DFT results

HSE06 gives a sodium atom occupying a magnesium lattice site next to a missing magnesium atom (NaMg–VMg) in MgO (magnesium monoxide) (charge -1, spin 1, about C2v symmetry, nucleus: Mg with 6 O at 2.04 to 2.15 Å, 2.15 Å from the atom with the most spin, mean of 4 alike) a magnesium-25 quadrupole coupling constant eQV_zz/h of 4.42 MHz, a quadrupole asymmetry parameter of 0.39, a N↑ − N↓ in the atom's Voronoi cell of -0.006 electrons, a site-projected net spin of s character (PAW sphere) of -0.001 electrons, a l = 1 component of the spin population in the atom's PAW sphere of -0.001 electrons and an integrated d spin density inside the atomic PAW sphere of -0.001 electrons.